First-principles data

* Zn2TeSe (P3m1, No. 156), tellurium on the selenium site, in the growth environment that most promotes this defect: r²SCAN+rVV10 with HSE06 band edges formation energy at the VBM for charge state 0 -0.08 eV